First-principles data

r²SCAN+rVV10 run on non-crystalline SiO2 with free OH at an areal density of 1.4 nm⁻², etch step (*O)Si(OH)3 + H2O(g) → *OH + Si(OH)4(g) (H2O breaking the last Si-O back bond; once the site has reacted with 2 H2O), at the Si that starts bonded to O at 1.62, O at 1.63, O at 1.63 and O at 1.64 Å, whose 1.64 Å bond breaks, 1.45 nm² cell (remark: one patch of a glass that a learned potential made; one site of one small amorphous model; the surface is metastable, as it has a lower form) finished: zero-point energy term ΔZPE in the reaction barrier from the adsorbed state = -0.10 eV, ΔZPE (separated reactants → TS) = 0.06 eV, ZPE correction to the reactant adsorption energy = 0.16 eV, change in zero-point energy from isolated reactants to isolated products = 0.01 eV
r²SCAN+rVV10 run on hydroxylated bixbyite In2O3(111) with 3.4 bridging OH/nm², reaction O-H* + InMe2(dmp) → O-InMe2* + NMe2Pr (first ligand exchange; dmp = 3-dimethylaminopropyl), 1.78 nm² cell finished: ZPE shift of the forward reaction barrier, from the adsorbed state = -0.09 eV, ZPE(TS) − ZPE(separated reactants) = -0.10 eV, zero-point correction to ΔE_rxn, from the separated reactants to the separated products = 0.03 eV